amorphous InGaZnO<sub>4</sub> quenched at 3 K/ps, O atom (bonded to 1 Ga and 3 Zn; 3.05 Å from the defect) at an O vacancy holding one H (charge +1; as H on metal; the missing O was bonded to 2 In and 1 Zn; nearest metals Zn at 1.8 Å, In at 2.1 Å, In at 2.1 Å, Ga at 3.3 Å and Zn at 3.5 Å) by r2SCAN (remark: such values missed their lab check; a learned potential made the glass) -> quadrupole coupling C_Q of ¹⁷O -2.46 MHz, field-gradient asymmetry η 0.82
amorphous In-Zn oxide (In:Zn = 1:5), O atom (bonded to 1 In and 3 Zn; 3.07 Å from the defect) at interstitial H (charge -1; as H on metal; nearest metals Zn at 1.6 Å, Zn at 1.7 Å, Zn at 2.7 Å, Zn at 2.7 Å and Zn at 2.8 Å) by HSE06 on r2SCAN geometries (remark: such values missed their lab check; a learned potential made the glass; usually not the lowest form at this charge) -> quadrupole coupling C_Q of ¹⁷O 1.99 MHz
amorphous In-Ga-Zn oxide (In:Ga:Zn = 1:1:4), O atom (neighbours Zn at 1.94 Å (which has 4 O), Zn at 1.95 Å (4 O), Zn at 2.01 Å (4 O), Zn at 2.02 Å (3 O); 2.6 Å from the defect) at an O vacancy (charge 0; the missing O was bonded to 1 In and 3 Zn; nearest metals Zn at 1.5 Å, Zn at 1.7 Å, In at 1.9 Å, Zn at 2.5 Å and Zn at 3.6 Å) by HSE06 on r2SCAN geometries (remark: such values missed their lab check; a learned potential made the glass) -> quadrupole coupling C_Q of ¹⁷O 1.64 MHz, field-gradient asymmetry η 0.31
amorphous In-Ga oxide (In:Ga = 3:1), O atom (bonded to 2 In and 1 Ga; to 2 In and 2 Ga without the defect; 3.25 Å from the defect) at an O vacancy holding two H (charge +2; as one H on metal and a hydroxyl; the missing O was bonded to 1 In and 2 Ga; nearest metals Ga at 1.7 Å, Ga at 2.2 Å, In at 2.4 Å, In at 3.2 Å and Ga at 3.4 Å) by LAK on r2SCAN geometries (remark: such values missed their lab check; a learned potential made the glass; includes a lasting rearrangement of the glass) -> quadrupole coupling C_Q of ¹⁷O 4.30 MHz
amorphous InGaZnO_x (In/Ga/Zn molar ratio 2/1/1), O atom (bonded to 2 Ga and 1 Zn; 2.99 Å from the defect) at interstitial H (charge -1; as H on metal; nearest metals Zn at 1.7 Å, Zn at 1.7 Å, In at 2.5 Å, Ga at 3.0 Å and Zn at 3.2 Å) by r2SCAN (remark: such values missed their lab check; a learned potential made the glass; usually not the lowest form at this charge) -> quadrupole coupling C_Q of ¹⁷O 5.02 MHz, field-gradient asymmetry η 0.63
amorphous gallium zinc oxide with an atomic Ga:Zn ratio of 1:1, O atom (bonded to 2 Ga and 1 Zn; 3.91 Å from the defect) at interstitial H (charge -1; as a hydroxyl; nearest metals Ga at 2.3 Å, Zn at 2.5 Å, Zn at 2.8 Å, Zn at 2.9 Å and Zn at 3.0 Å) by r2SCAN (remark: such values missed their lab check; a learned potential made the glass; metals trap two of the electrons, and in HSE06 such forms are almost never as stable as charge +1; includes a lasting rearrangement of the glass) -> quadrupole coupling C_Q of ¹⁷O 4.29 MHz, field-gradient asymmetry η 0.59
amorphous InGaZnO_x (In/Ga/Zn molar ratio 10/1/1), O atom (neighbours In at 2.11 Å (which has 6 O), In at 2.12 Å (4 O), Zn at 2.13 Å (4 O), In at 2.28 Å (3 O); 3.35 Å from the defect) at an O vacancy (charge 0; the missing O was bonded to 3 In; nearest metals In at 1.3 Å, In at 1.9 Å, In at 2.5 Å, In at 3.6 Å and In at 3.6 Å) by HSE06 on r2SCAN geometries (remark: such values missed their lab check; a learned potential made the glass; includes a lasting rearrangement of the glass; the sign means little, as η is near 1) -> quadrupole coupling C_Q of ¹⁷O 2.61 MHz, field-gradient asymmetry η 0.97
amorphous InGaZnO_x (In/Ga/Zn molar ratio 4/2/3), O atom (bonded to 1 Ga and 2 Zn; to 1 In, 1 Ga and 2 Zn without the defect; 2.74 Å from the defect) at an O vacancy (charge +2; the missing O was bonded to 1 In, 1 Ga and 2 Zn; nearest metals Zn at 2.3 Å, Zn at 2.3 Å, Ga at 2.9 Å, Ga at 3.2 Å and In at 3.7 Å) by LAK on r2SCAN geometries (remark: such values missed their lab check; a learned potential made the glass; includes a lasting rearrangement of the glass) -> quadrupole coupling C_Q of ¹⁷O 4.57 MHz
amorphous gallium zinc oxide with an atomic Ga:Zn ratio of 2:1, O atom (bonded to 3 Ga; 2.83 Å from the defect) at interstitial H (charge +1; as a hydroxyl; nearest metals Ga at 2.4 Å, Zn at 2.5 Å, Ga at 2.7 Å, Ga at 2.8 Å and Zn at 2.8 Å) by r2SCAN (remark: such values missed their lab check; a learned potential made the glass) -> quadrupole coupling C_Q of ¹⁷O 4.51 MHz, field-gradient asymmetry η 0.34
amorphous indium gallium oxide with an atomic In:Ga ratio of 1:1, O atom (of a hydroxyl; neighbours Ga at 2.13 Å (which has 5 O), In at 2.24 Å (5 O), In at 2.36 Å (6 O), In at 2.57 Å (6 O); H at 1.011 Å; 1.01 Å from the defect) at interstitial H (charge -1; as a hydroxyl; nearest metals Ga at 2.5 Å, In at 2.6 Å, In at 2.8 Å, In at 2.9 Å and In at 3.0 Å) by LAK on r2SCAN geometries (remark: such values missed their lab check; a learned potential made the glass; metals trap two of the electrons, and in HSE06 such forms are almost never as stable as charge +1; includes a lasting rearrangement of the glass) -> quadrupole coupling C_Q of ¹⁷O -4.49 MHz, field-gradient asymmetry η 0.55
amorphous indium zinc oxide with an atomic In:Zn ratio of 5:1, O atom (bonded to 3 In and 1 Zn; 2.85 Å from the defect) at an O vacancy holding one H (charge +1; as H on metal; the missing O was bonded to 3 In and 1 Zn; nearest metals In at 2.0 Å, Zn at 2.5 Å, In at 2.6 Å, In at 2.8 Å and In at 3.0 Å) by LAK on r2SCAN geometries (remark: such values missed their lab check; a learned potential made the glass) -> quadrupole coupling C_Q of ¹⁷O 1.16 MHz
amorphous In-Ga-Zn oxide (In:Ga:Zn = 5:1:6), O atom (bonded to 1 In and 3 Zn; 2.89 Å from the defect) at an O vacancy (charge +2; the missing O was bonded to 1 In, 1 Ga and 2 Zn; nearest metals In at 2.2 Å, Zn at 2.6 Å, Zn at 2.8 Å, Ga at 2.9 Å and Zn at 3.0 Å) by r2SCAN (remark: such values missed their lab check; a learned potential made the glass; the structure isn't a minimum in HSE06) -> quadrupole coupling C_Q of ¹⁷O -1.81 MHz, field-gradient asymmetry η 0.41